trigonal RbCrVI6 (P312, #149)
functional: r²SCAN+U+rVV10
in-plane (ab) electron effective mass: 8.3 m0
effective electron mass in the c direction: 5.2 m0

rhombohedral CsK2PuCl6 (R3, #146)
functional: HSE
theoretical min. direct gap: 3.77 eV